{"compound": "single Ta atom adsorbed on bare Ge(100) in the p(2×2) asymmetric-dimer reconstruction", "method": "rev-vdW-DF2", "remark": "the same calculation in r2SCAN+rVV10 missed its lab check on barriers; it lies within the top layers, so is no ordinary adatom", "activation energy for adatom hopping along the easiest direction [eV]": 2.381}
{"compound": "diamond (carbon)", "system": "substitutional sulfur atom paired with the hydrogen interstitial, charge 0, Cs symmetry, local vibrational mode: the highest of 3, mainly a stretch of S-H", "method": "HSE06 at r2SCAN's lattice", "harmonic frequency ω [cm^-1]": 3160}
{"compound": "SiH2I2* → SiH2I* + I* step on CoSi2(111) with Si termination and 4.0 Cp per nm² preadsorbed", "system": "1.49 nm² surface supercell", "method": "rev-vdW-DF2", "remark": "this method missed its lab check on clean surfaces' barriers; the layer has a lower arrangement that the search missed; a lower path may have been missed; no saddle, and the path may rise further", "Ea along the proposed path (from the adsorbed reactant) [eV]": 1.35, "highest energy on the proposed pathway, relative to the vapor-phase reactant [eV]": 0.80}
{"compound": "non-crystalline In-Zn oxide of metal composition In:Zn = 5:1", "system": "O atom (bonded to 3 In at 2.03 to 2.12 Å), defect-free, melt-quenched sample 5", "method": "r2SCAN with semicore states", "remark": "such values missed their lab check; a learned potential made the glass", "¹⁷O quadrupole coupling C_Q (eQV_zz/h) [MHz]": 5.21}
{"compound": "SiHCl3(ads) → SiHCl2(ads) + Cl(ads) on Me-amd-precovered (1.9 nm⁻²) Ni/Si-terminated NiSi(111)", "system": "1.54 nm² cell, Me-amd: N,N'-dimethylacetamidinate", "method": "harmonic transition-state theory on r2SCAN+rVV10//rev-vdW-DF2", "remark": "the same calculation in rev-vdW-DF2 missed its lab check on clean surfaces' barriers; the layer rearranges into a higher form than its reference, and a lower one may exist; the search may have missed a lower arrangement of the layer; the path may rise further; only an estimate, as no saddle converged", "log10 of the rate constant of the forward reaction in s⁻¹ at 200 °C": 3.6, "log10 of the rate constant of the forward reaction in s⁻¹ at 300 °C": 5.0, "log10 of the rate constant of the forward reaction in s⁻¹ at 400 °C": 6.0, "log10(k_rev/s⁻¹) at 300 °C, per site at unit coverages": -3.9, "log10 of the reactive sticking coefficient at 300 °C, neglecting site blocking by the layer": -5.7}
{"compound": "silicon at a Σ13 (510)[001] symmetrical tilt grain boundary in body-centered cubic tungsten", "system": "interstitially segregated, 1.3 solute atoms per square nanometre", "method": "PBEsol + Landauer transport", "remark": "the same calculation in r2SCAN missed its lab check on pure metals' clean boundaries; may not be converged", "RA_doped − RA_clean [fΩ m²]": 0.010, "ASR (area-specific resistance) [fΩ m²]": 0.764, "electron reflection coefficient R (mean) [%]": 42.4, "Landauer conductance per unit area [×10¹⁵ S/m²]": 0.5545}
{"compound": "gallium arsenide (GaAs)", "system": "arsenic-site oxygen paired with gallium-site silicon, lowest-energy structure taken separately for each charge", "method": "DFT (r2SCAN)", "transition level ε(2+/0) measured from the VBM [eV]": 0.34, "pressure derivative of the (+2/0) level position above the valence-band maximum [meV/GPa]": -62, "∂(E_CBM − ε(+2/0))/∂P [meV/GPa]": 172}
{"compound": "antipolar orthorhombic (Pbca) ZrO2 with N on 3.12% of the anion sites and H on 3.12% of the anion sites", "system": "supercell of Zr32O60N2H2, σij = 0 for all components", "method": "r2SCAN+rVV10", "remark": "not checked against measurements", "ΔE relative to the polar Pca2_1 phase [meV per formula unit]": -11.5}
{"compound": "180-degree domain wall lying in (100) in ferroelectric Pca21 Hf0.5Zr0.5O2", "system": "with the tetragonal pattern kept and the polar layers shifted by half a cell, cations ordered in planes that alternate along c, at -1% biaxial strain across the polar axis", "method": "HSE06 on r2SCAN+rVV10 geometries", "remark": "not checked against measurements", "barrier for rigid one-step wall motion, O staying in its cation tetrahedron [mJ/m²]": 4.3}
{"compound": "reaction AlH(CH3)2* → AlH(CH3)* + CH3* on Al/Rh-terminated RhAl(110) precovered with 5.9 Cl per nm²", "system": "1.01 nm² surface supercell", "method": "RPBE//rev-vdW-DF2", "remark": "the layer rearranges into a higher form than its reference, and a lower one may exist; no saddle, and the path may rise further", "energy of the highest point on the proposed reaction path with respect to the isolated adsorbed products [eV]": 0.51, "highest energy on the proposed pathway, relative to the vapor-phase reactant [eV]": -0.56}
{"compound": "SiH2I/WSi2(112) adsorption system (tetragonal phase, Si-terminated, 14.5 Si/nm² preadsorbed)", "system": "1.24 nm² surface supercell", "method": "optB88-vdW//rev-vdW-DF2", "remark": "the same calculation in rev-vdW-DF2 missed its lab check on clean surfaces; an adsorbed state may be short-lived; the search may have missed a lower arrangement of the layer", "E_f [SiH4(g)/HI(g)/H2(g) reference] [eV]": -1.86}
{"compound": "beta-silicon nitride", "space_group": "P6_3/m", "system": "silicon-site palladium, charge +1, spin 1/2, about Cs symmetry, nucleus: N with 3 Si at 1.73 to 1.74 Å, 4.51 Å from the atom with the most spin, mean of 2 alike", "method": "hybrid DFT (HSE06)", "l = 1 component of the spin population in the atom's PAW sphere [electrons]": 0.025}
{"compound": "gallium nitride (GaN)", "system": "gallium-site manganese paired with nitrogen-site phosphorus, charge +2, spin 1, about C3v symmetry, nucleus: Ga with 4 N at 1.92 to 2.04 Å, 3.25 Å from the atom with the most spin, mean of 6 alike", "method": "DD-PBE0 on HSE06 geometries", "remark": "the isotropic part lacks core polarization", "A_iso(⁶⁹Ga) [MHz]": 24.0, "anisotropic part (A∥ − a_iso)/2 of the ⁶⁹Ga hyperfine interaction [MHz]": 1.14}
{"compound": "bare anatase TiO2(101)", "system": "C atom (bonded to 3 H and Al, and to Ti of the surface) of intact adsorbed AlMe3, coverage 0.86 per nm²", "method": "r2SCAN on r2SCAN+rVV10 geometries", "Bader atomic charge q(C) in the electronic ground state [e]": -0.73, "C Bader charge (core-hole state, incl. hole charge) [e]": -1.39, "core-hole-induced increase in the adsorbate's Bader electron count (overestimates CT)": 0.24}
{"compound": "monoclinic As2Se3", "space_group": "P21/c", "system": "Pb on As's site, on the 4e site with 3 Se neighbours at a mean 2.43 Å", "method": "DD-RSH-CAM", "remark": "this method missed its lab check", "maximum stable charge state, q_max [e]": 1, "lowest stable charge state [e]": -1}
{"compound": "pristine Si0.5Ge0.5(100) with buckled dimers in a p(2×2) arrangement", "system": "surface Si atom (bonded to Si and 2 Ge, and to Ru of the adsorbate; 0.4 Å below the adsorbate-free surface's top heavy atom) beside intact adsorbed Ru(EtCp)2, areal coverage of 0.82 per square nanometer", "method": "r2SCAN ΔSCF on r2SCAN+rVV10 geometries", "remark": "its lab check passed, but had no case like this; one random arrangement of the alloy; partly dissociated, with a bond stretched by over 18%", "EB(Si 2p3/2) (adsorbate-free surface E_vac = 0, calibrated to one experimental line) [eV]": 104.15, "ΔBE(Si 2p3/2) vs. the substrate peak [eV]": -0.06, "initial-state term of ΔEB(Si 2p3/2) relative to the substrate line [eV]": 0.13, "screening component of the substrate-referenced silicon 2p3/2 binding-energy shift [eV]": -0.19}
{"compound": "zircon-type hafnium silicate", "system": "oxygen-site nitrogen paired with oxygen-site nitrogen, charge -1, spin 1/2, about C1 symmetry, nucleus: O with 1 Si at 1.62 Å and 2 Hf at 2.18 to 2.23 Å, 2.85 Å from the atom with the most spin", "method": "hybrid DFT (HSE06)", "remark": "this charge is never the stable one", "¹⁷O principal hyperfine coupling constant (smallest in magnitude) [MHz]": -5.37, "¹⁷O A-tensor eigenvalue of intermediate magnitude [MHz]": -5.46, "¹⁷O HFC principal value Aii (greatest in magnitude) [MHz]": -13.1, "core-polarization contribution to the ¹⁷O isotropic hyperfine coupling constant [MHz]": 1.80}
{"compound": "α-cristobalite SiO2(101) with 4.9 single silanols per nm²", "system": "reaction O-GaEt2* + O → O-GaEt(CH2CH2)* + OH (hydrogen abstraction by a radical; following O-H* + GaEt3 → O-GaEt2* + C2H6; the grafted Ga is bonded to one O and one OH of the surface), 1.63 nm² cell", "method": "r2SCAN+rVV10", "remark": "not checked against measurements", "reaction energy from separated reactants to separated products [eV]": -0.44}
{"compound": "HCO* → CH* + O* on Rh(100)", "method": "rev-vdW-DF2", "remark": "this method missed its lab check", "barrier height from the adsorbed reactant to the transition state [eV]": 1.05}
{"compound": "bixbyite indium oxide", "space_group": "Ia-3", "system": "indium-site gallium paired with indium-site gallium, charge +1, spin 1/2, on the In site with 6 O at a mean 2.18 Å and the In site with 6 O at a mean 2.19 Å, about C1 symmetry, nucleus: O with 4 In at 2.13 to 2.27 Å, 2.65 Å from the atom with the most spin", "method": "DD-PBE0 on HSE06 geometries", "isotropic ¹⁷O HFCC [MHz]": -10.9, "anisotropic part b of the ¹⁷O hyperfine interaction (A∥ = a_iso + 2b) [MHz]": -14.2, "e²qQ/h for ¹⁷O [MHz]": -1.28, "spin density integrated over the atom's Voronoi cell [electrons]": 0.079}
{"compound": "beta-Ga2O3", "space_group": "C2/m", "system": "Ca on Ga's site next to Cl on O's site, charge +2, spin 1, on the Ga site with 4 O at a mean 1.84 Å and the O site with 3 Ga at a mean 1.91 Å, about C1 symmetry, nucleus: Ga with 4 O at 1.81 to 1.89 Å, 1.89 Å from the atom with the most spin", "method": "DD-PBE0 on HSE06 geometries", "remark": "the isotropic part lacks core polarization", "A_iso(⁶⁹Ga) [MHz]": -30.8, "anisotropic part (A∥ − a_iso)/2 of the ⁶⁹Ga hyperfine interaction [MHz]": -0.63}
{"compound": "non-crystalline In-Zn oxide of metal composition In:Zn = 2:1", "system": "Zn atom (neighbours O at 1.93, 1.99 and 2.04 Å; H at 1.62 Å; nearest metal Zn at 2.81 Å; 1.62 Å from the defect) at an O vacancy holding one H (charge +1; as H on metal; the missing O was bonded to 2 In and 2 Zn; nearest metals Zn at 1.8 Å, Zn at 2.0 Å, In at 2.1 Å, In at 3.0 Å and In at 3.7 Å)", "method": "DFT (r2SCAN)", "remark": "such values missed their lab check; a learned potential made the glass; includes a lasting rearrangement of the glass", "⁶⁷Zn C_Q [MHz]": 34.9, "EFG asymmetry parameter η": 0.48}
{"compound": "otherwise H-covered Si(001)-2×1", "system": "band of the rock of GeH3 bonded to Si (mixed with the rock of GeH3 bonded to Ge; motion of the slab's own bonds; 2 modes per cell) at the reacting site after the step Ge2H6(g) → GeH3* + GeH3* (at neighbouring atoms of two dimers in one row (bare Si and bare Ge)), 2.4 nm² cell", "method": "r2SCAN+rVV10", "remark": "not checked against measurements; the product may have lower forms", "infrared intensity I⊥ (per cell, field perpendicular to the surface plane) [km/mol]": 0.4}
{"compound": "O vacancy with 2 N in place of 2 O beside it near the interface of Al2O3 on GaN(0001)", "system": "amorphous Al2O3 on GaN(0001) (Ga face), interface no. 1, 0.8 Å from the interface into the Al2O3", "method": "HISS", "remark": "one site in one model; a metastable level in HSE06; its depth differs with its charge; the same calculation in HSE06 missed its lab check", "trap energy ET − EV for the -1/-2 transition, with respect to the GaN valence band [eV]": 3.08}
{"compound": "HZO (HfZrO4)", "space_group": "Pc", "system": "hafnium-site tungsten, polar orthorhombic phase, Hf and Zr in alternate (001) planes, charge -2, spin 1, about C1 symmetry, nucleus: O with 2 Zr at 1.99 to 2.10 Å and 1 W at 2.07 Å, 2.07 Å from the atom with the most spin", "method": "PBEsol on HSE06 geometries", "remark": "this charge is never the stable one", "isotropic ¹⁷O HFCC [MHz]": -1.25, "anisotropic part b of the ¹⁷O hyperfine interaction (A∥ = a_iso + 2b) [MHz]": 2.81, "spin density integrated over the atom's Voronoi cell [electrons]": 0.094}
{"compound": "cadmium telluride (CdTe)", "system": "tellurium-site fluorine", "method": "hybrid DFT (HSE06)", "remark": "spin-orbit coupling matters here, and is left out; this method missed its lab check", "transition level ε(+/-) measured from the VBM [eV]": 1.37, "transition level ε(+/-) measured down from the CBM [eV]": 0.20}
{"compound": "amorphous La2Hf2O7", "system": "reaction La-O + HF → La-F + H-O of one molecule with one La-O bond, at one 2.58 Å bond picked as typical, with the attacked La bonded to 9 O, and the leaving O to 2 Hf and 2 La at angles of 92°, 98° and 140° to the bond", "method": "PBE0-D3(BJ) on r2SCAN+rVV10 geometries", "remark": "a learned potential made the glass", "calculated HOMO–LUMO gap at Γ of the initial molecule-free cell [eV]": 6.05}
{"compound": "Ni at the Σ19 (331) symmetric tilt boundary about the [1-10] axis in fcc Cu", "system": "Cu substitutional site, 1.1 Å off the boundary plane, 1 solute/1.11 nm²", "method": "DFT (r2SCAN)", "remark": "this method missed its lab check", "dopant or impurity segregation energy, bulk Cu substitutional site as zero (negative if trapped) [eV]": 0.04}
{"compound": "reaction Ru(PhEt)(chd)* → Ru(chd)* + PhEt* on Ru(10-11)", "system": "PhEt: ethylbenzene, chd: 1,3-cyclohexadiene", "method": "r2SCAN+rVV10//rev-vdW-DF2", "remark": "the same calculation in rev-vdW-DF2 missed its lab check; an adsorbed state has a lower form, perhaps behind a barrier; the path may rise further; only an estimate, as no saddle converged", "barrier height from the adsorbed reactant to the transition state [eV]": 0.85}
{"compound": "Ir(C2H4)2Cp adsorbed on Ir(111) precovered with 7.4 O per nm²", "system": "1.61 nm² cell", "method": "optB88-vdW//rev-vdW-DF2", "remark": "the same calculation in rev-vdW-DF2 missed its lab check on clean surfaces", "formation energy (against Ir(C2H4)2Cp(g)) [eV]": -1.56, "change in adsorption energy relative to the clean surface (positive = weaker binding) [eV]": -0.44}
{"compound": "ZrO2 + 6.25 at.% Er (cation basis), orthorhombic Pbca, antipolar, with 1.56% of O sites empty to balance the dopant charge", "system": "on a (111) polar-phase template at -2% epitaxial strain, in its own energetically favored orientation, one Zr30Er2O63 quasirandom configuration", "method": "r2SCAN+rVV10", "effective coordination number of Er": 6.4, "mean bond length at Er sites [Å]": 2.231, "effective coordination number of Zr": 6.7, "mean bond length at Zr sites [Å]": 2.133, "effective coordination number of O": 3.4, "mean bond length at O sites [Å]": 2.136}
{"compound": "clean wurtzite ZnO(10-10)", "system": "surface O atom (bonded to 3 Zn, and to Sn of the adsorbate; 0.1 Å below the adsorbate-free surface's top heavy atom) beside the adsorbed product of the step Sn(NMe2)4 → Sn(NMe2)3* + NMe2*, areal coverage of 0.75 per square nanometer", "method": "HSE06 ΔSCF on r2SCAN+rVV10 geometries", "remark": "its lab check passed, but had no case like this; the product may have lower forms", "EB(O 1s) (adsorbate-free surface E_vac = 0, calibrated to one experimental line) [eV]": 535.49, "ΔBE(O 1s) vs. the substrate peak [eV]": 0.12}